Crystal, Space group, Method, Remark, top zone-centre optical mode [cm-1]
Al1 N8 O6 Si6 Y3, Cm, MACE-MPA-0 (machine-learned potential), without LO-TO splitting, 1083